First-principles data

Crystal & System & Theory & Remark & Result \\
\hline
beta-Si$_{3}$N$_{4}$ & interstitial iridium (Ir$_{\mathrm{i}}$), charge 0, spin 1/2, about C1 symmetry, nucleus: Si with 4 N at 1.74 to 1.82 Å and 1 Ir at 2.34 Å, 2.34 Å from the atom with the most spin & r2SCAN on HSE06 geometries & - & net spin on the atom (in its Voronoi cell) -0.004 electrons \\
fluorinated m-HfO$_{2}$($\bar{1}$11) with 18.3 F/nm² & reaction Hf(CH3COO)2* + 2 F* → Hf vacancy + HfF2(CH3COO)2(g) at a top Hf atom (originally bonded to 6 F; already out on the surface, 6.3 Å from its lattice site), in a rebuilt form of the surface, 1.31 nm² cell & ωB97M-V//r2SCAN+rVV10 & not checked against measurements; the surface has many rebuilt forms, and lower ones may exist; the surface is metastable, as it has a lower form & desorption energy of the etch product 3.88 eV \\
hydroxylated ($\bar{1}$11) surface of monoclinic HfO$_{2}$, bearing 2.3 terminal and 2.3 bridging OH groups per square nanometre & reaction O-Zr(C5H5)(NMe2)2* + H2O → O-Zr(C5H5)(NMe2)(OH)* + HNMe2 (co-reactant's ligand exchange; following O-H* + ZrCp(NMe2)3 → O-Zr(C5H5)(NMe2)2* + HNMe2; the grafted Zr is bonded to two O of the surface), 1.31 nm² cell & rev-vdW-DF2//r2SCAN+rVV10 & not checked against measurements & adsorption energy before reaction (negative if bound) -1.17 eV; reaction energy (from the separated reactants to the separated products) -1.03 eV; reaction energy (from the separated reactants to the adsorbed products, before desorption) 0.02 eV \\
cubic GaAs & defect pair of beryllium replacing gallium and an arsenic-on-gallium antisite defect (Be$_{\mathrm{Ga}}$–As$_{\mathrm{Ga}}$), charge 0, Cs symmetry & RPBE at r2SCAN's lattice & - & mean distance from Be to 4 As neighbours (for the defect's Be, 64-site cell, one k-point) 2.254 Å \\